Simulation summary

## CaGeWO6 in P-31c
r²SCAN results
root-mean-square displacement of oxygen along the c axis at 298 K: 0.090 Å
rms displacement of O perpendicular to c at 298 K: 0.085 Å

## AgIn3P2Te2 in P-4m2
r²SCAN+rVV10 results
root-mean-square displacement of silver along the c axis at 298 K: 0.184 Å
rms displacement of Ag perpendicular to c at 298 K: 0.209 Å
root-mean-square displacement of indium along the c axis at 298 K: 0.118 Å
rms displacement of In perpendicular to c at 298 K: 0.113 Å
root-mean-square displacement of phosphorus along the c axis at 298 K: 0.110 Å
rms displacement of P perpendicular to c at 298 K: 0.101 Å

## Bi(BF4)3 in P6_3/m
r²SCAN results
root-mean-square displacement of bismuth along the c axis at 298 K: 0.087 Å
rms displacement of Bi perpendicular to c at 298 K: 0.117 Å
root-mean-square displacement of boron along the c axis at 298 K: 0.100 Å
rms displacement of B perpendicular to c at 298 K: 0.123 Å
root-mean-square displacement of fluorine along the c axis at 298 K: 0.163 Å
rms displacement of F perpendicular to c at 298 K: 0.165 Å

## double perovskite Sr2YOsO6
r²SCAN results
rms displacement of Os along the a axis at 298 K: 0.051 Å
rms vibrational amplitude of Os in the b direction at 298 K: 0.051 Å
root-mean-square displacement of osmium along the c axis at 298 K: 0.052 Å
rms displacement of O along the a axis at 298 K: 0.087 Å
rms vibrational amplitude of O in the b direction at 298 K: 0.091 Å
root-mean-square displacement of oxygen along the c axis at 298 K: 0.089 Å

## Rb6IBr5 in C2/m
r²SCAN+rVV10 results
rms displacement of Br along the a axis at 298 K: 0.181 Å
rms vibrational amplitude of Br in the b direction at 298 K: 0.181 Å
root-mean-square displacement of bromine along the c axis at 298 K: 0.182 Å

## Sr7CaPt2O12 in R32
r²SCAN results
root-mean-square displacement of oxygen along the c axis at 298 K: 0.078 Å
rms displacement of O perpendicular to c at 298 K: 0.086 Å

## Sr3ScIrO6 in R-3c
r²SCAN results
root-mean-square displacement of strontium along the c axis at 298 K: 0.076 Å
rms displacement of Sr perpendicular to c at 298 K: 0.073 Å
root-mean-square displacement of scandium along the c axis at 298 K: 0.063 Å
rms displacement of Sc perpendicular to c at 298 K: 0.064 Å
root-mean-square displacement of iridium along the c axis at 298 K: 0.050 Å
rms displacement of Ir perpendicular to c at 298 K: 0.055 Å

## Cs3Co2F9 in C2/c
r²SCAN+U results
rms displacement of Cs along the a axis at 298 K: 0.161 Å
rms vibrational amplitude of Cs in the b direction at 298 K: 0.138 Å
root-mean-square displacement of cesium along the c axis at 298 K: 0.150 Å
rms displacement of Co along the a axis at 298 K: 0.127 Å
rms vibrational amplitude of Co in the b direction at 298 K: 0.116 Å
root-mean-square displacement of cobalt along the c axis at 298 K: 0.125 Å

## MgNiGe2O6 in C2/c
r²SCAN+U results
rms displacement of Mg along the a axis at 298 K: 0.085 Å
rms vibrational amplitude of Mg in the b direction at 298 K: 0.082 Å
root-mean-square displacement of magnesium along the c axis at 298 K: 0.079 Å
rms displacement of Ni along the a axis at 298 K: 0.071 Å
rms vibrational amplitude of Ni in the b direction at 298 K: 0.072 Å
root-mean-square displacement of nickel along the c axis at 298 K: 0.067 Å

## ScV(PO4)2 in C2/m
r²SCAN+U results
rms displacement of Sc along the a axis at 298 K: 0.071 Å
rms vibrational amplitude of Sc in the b direction at 298 K: 0.086 Å
root-mean-square displacement of scandium along the c axis at 298 K: 0.065 Å
rms displacement of V along the a axis at 298 K: 0.065 Å
rms vibrational amplitude of V in the b direction at 298 K: 0.069 Å
root-mean-square displacement of vanadium along the c axis at 298 K: 0.059 Å

## SrTiF6·2H2O in P2_1/c
r²SCAN results
rms displacement of Sr along the a axis at 298 K: 0.118 Å
rms vibrational amplitude of Sr in the b direction at 298 K: 0.116 Å
root-mean-square displacement of strontium along the c axis at 298 K: 0.113 Å
rms displacement of Ti along the a axis at 298 K: 0.112 Å
rms vibrational amplitude of Ti in the b direction at 298 K: 0.105 Å
root-mean-square displacement of titanium along the c axis at 298 K: 0.107 Å

## CaPtF6 in P-31c
r²SCAN results
root-mean-square displacement of calcium along the c axis at 298 K: 0.106 Å
rms displacement of Ca perpendicular to c at 298 K: 0.123 Å
root-mean-square displacement of platinum along the c axis at 298 K: 0.090 Å
rms displacement of Pt perpendicular to c at 298 K: 0.106 Å
root-mean-square displacement of fluorine along the c axis at 298 K: 0.145 Å
rms displacement of F perpendicular to c at 298 K: 0.147 Å

## BaPt2O6 in P-31m
r²SCAN results
root-mean-square displacement of barium along the c axis at 298 K: 0.086 Å
rms displacement of Ba perpendicular to c at 298 K: 0.109 Å
root-mean-square displacement of platinum along the c axis at 298 K: 0.094 Å
rms displacement of Pt perpendicular to c at 298 K: 0.070 Å
root-mean-square displacement of oxygen along the c axis at 298 K: 0.117 Å
rms displacement of O perpendicular to c at 298 K: 0.101 Å

## BaSi(BO3)2 in R-3
r²SCAN results
root-mean-square displacement of barium along the c axis at 298 K: 0.083 Å
rms displacement of Ba perpendicular to c at 298 K: 0.086 Å
root-mean-square displacement of silicon along the c axis at 298 K: 0.080 Å
rms displacement of Si perpendicular to c at 298 K: 0.056 Å
root-mean-square displacement of boron along the c axis at 298 K: 0.079 Å
rms displacement of B perpendicular to c at 298 K: 0.063 Å

## CdInPS in R3m
r²SCAN+rVV10 results
root-mean-square displacement of sulfur along the c axis at 298 K: 0.103 Å
rms displacement of S perpendicular to c at 298 K: 0.116 Å

## LaTeCl in P4/nmm
r²SCAN+rVV10 results
root-mean-square displacement of lanthanum along the c axis at 298 K: 0.091 Å
rms displacement of La perpendicular to c at 298 K: 0.088 Å
root-mean-square displacement of tellurium along the c axis at 298 K: 0.089 Å
rms displacement of Te perpendicular to c at 298 K: 0.094 Å
root-mean-square displacement of chlorine along the c axis at 298 K: 0.102 Å
rms displacement of Cl perpendicular to c at 298 K: 0.096 Å

## SrNb2O4 in Pbcm
r²SCAN results
rms displacement of Sr along the a axis at 298 K: 0.077 Å
rms vibrational amplitude of Sr in the b direction at 298 K: 0.062 Å
root-mean-square displacement of strontium along the c axis at 298 K: 0.083 Å
rms displacement of Nb along the a axis at 298 K: 0.045 Å
rms vibrational amplitude of Nb in the b direction at 298 K: 0.055 Å
root-mean-square displacement of niobium along the c axis at 298 K: 0.047 Å

## Ba2ScO3F in I4mm
r²SCAN results
root-mean-square displacement of fluorine along the c axis at 298 K: 0.094 Å
rms displacement of F perpendicular to c at 298 K: 0.140 Å

## La3ScO6 in R-3
r²SCAN results
root-mean-square displacement of lanthanum along the c axis at 298 K: 0.078 Å
rms displacement of La perpendicular to c at 298 K: 0.069 Å
root-mean-square displacement of scandium along the c axis at 298 K: 0.076 Å
rms displacement of Sc perpendicular to c at 298 K: 0.072 Å
root-mean-square displacement of oxygen along the c axis at 298 K: 0.093 Å
rms displacement of O perpendicular to c at 298 K: 0.086 Å

## SrAl4O7 in Pmn2_1
r²SCAN results
rms displacement of O along the a axis at 298 K: 0.091 Å
rms vibrational amplitude of O in the b direction at 298 K: 0.110 Å
root-mean-square displacement of oxygen along the c axis at 298 K: 0.099 Å

## CaCrF5 in C2/c
r²SCAN+U results
rms displacement of Ca along the a axis at 298 K: 0.080 Å
rms vibrational amplitude of Ca in the b direction at 298 K: 0.086 Å
root-mean-square displacement of calcium along the c axis at 298 K: 0.088 Å
rms displacement of Cr along the a axis at 298 K: 0.074 Å
rms vibrational amplitude of Cr in the b direction at 298 K: 0.076 Å
root-mean-square displacement of chromium along the c axis at 298 K: 0.071 Å

## SrAs3 in C2/m
r²SCAN+rVV10 results
rms displacement of Sr along the a axis at 298 K: 0.095 Å
rms vibrational amplitude of Sr in the b direction at 298 K: 0.115 Å
root-mean-square displacement of strontium along the c axis at 298 K: 0.112 Å
rms displacement of As along the a axis at 298 K: 0.104 Å
rms vibrational amplitude of As in the b direction at 298 K: 0.097 Å
root-mean-square displacement of arsenic along the c axis at 298 K: 0.104 Å

## Cu2BeSnSe4 in I-4
r²SCAN results
root-mean-square displacement of copper along the c axis at 298 K: 0.126 Å
rms displacement of Cu perpendicular to c at 298 K: 0.126 Å
root-mean-square displacement of beryllium along the c axis at 298 K: 0.106 Å
rms displacement of Be perpendicular to c at 298 K: 0.108 Å
root-mean-square displacement of tin along the c axis at 298 K: 0.092 Å
rms displacement of Sn perpendicular to c at 298 K: 0.095 Å

## Ca2Mn3O8 in C2/m
r²SCAN+U results
rms displacement of Ca along the a axis at 298 K: 0.070 Å
rms vibrational amplitude of Ca in the b direction at 298 K: 0.075 Å
root-mean-square displacement of calcium along the c axis at 298 K: 0.076 Å
rms displacement of Mn along the a axis at 298 K: 0.062 Å
rms vibrational amplitude of Mn in the b direction at 298 K: 0.059 Å
root-mean-square displacement of manganese along the c axis at 298 K: 0.056 Å

## AlTaO4 in C2/m
r²SCAN results
rms displacement of Al along the a axis at 298 K: 0.059 Å
rms vibrational amplitude of Al in the b direction at 298 K: 0.065 Å
root-mean-square displacement of aluminum along the c axis at 298 K: 0.056 Å
rms displacement of Ta along the a axis at 298 K: 0.051 Å
rms vibrational amplitude of Ta in the b direction at 298 K: 0.051 Å
root-mean-square displacement of tantalum along the c axis at 298 K: 0.049 Å

## Al4SnS7 in Pmn2_1
r²SCAN results
rms displacement of S along the a axis at 298 K: 0.112 Å
rms vibrational amplitude of S in the b direction at 298 K: 0.120 Å
root-mean-square displacement of sulfur along the c axis at 298 K: 0.116 Å

## doubly ordered perovskite NaHoNiWO6
r²SCAN+U results
rms displacement of O along the a axis at 298 K: 0.078 Å
rms vibrational amplitude of O in the b direction at 298 K: 0.078 Å
root-mean-square displacement of oxygen along the c axis at 298 K: 0.078 Å

## MnFe2Sn3 in Cmmm
r²SCAN results
rms displacement of Sn along the a axis at 298 K: 0.083 Å
rms vibrational amplitude of Sn in the b direction at 298 K: 0.084 Å
root-mean-square displacement of tin along the c axis at 298 K: 0.089 Å

## CuGaTeSe in Cc
r²SCAN+rVV10 results
rms displacement of Cu along the a axis at 298 K: 0.124 Å
rms vibrational amplitude of Cu in the b direction at 298 K: 0.126 Å
root-mean-square displacement of copper along the c axis at 298 K: 0.123 Å
rms displacement of Ga along the a axis at 298 K: 0.103 Å
rms vibrational amplitude of Ga in the b direction at 298 K: 0.105 Å
root-mean-square displacement of gallium along the c axis at 298 K: 0.102 Å

## GaAl2Te3 in C2/m
r²SCAN+rVV10 results
rms displacement of Te along the a axis at 298 K: 0.133 Å
rms vibrational amplitude of Te in the b direction at 298 K: 0.111 Å
root-mean-square displacement of tellurium along the c axis at 298 K: 0.125 Å

## SrMgGe2O6 in C2/c
r²SCAN results
rms displacement of Sr along the a axis at 298 K: 0.095 Å
rms vibrational amplitude of Sr in the b direction at 298 K: 0.072 Å
root-mean-square displacement of strontium along the c axis at 298 K: 0.081 Å
rms displacement of Mg along the a axis at 298 K: 0.080 Å
rms vibrational amplitude of Mg in the b direction at 298 K: 0.078 Å
root-mean-square displacement of magnesium along the c axis at 298 K: 0.072 Å

## ZrPtSi in Pnma
r²SCAN results
rms displacement of Si along the a axis at 298 K: 0.065 Å
rms vibrational amplitude of Si in the b direction at 298 K: 0.062 Å
root-mean-square displacement of silicon along the c axis at 298 K: 0.065 Å